Computed values

We ran r²SCAN+rVV10 on Tl₂SnAs₂Se₆ [P-3] and found that its low-frequency dielectric constant is 18.2.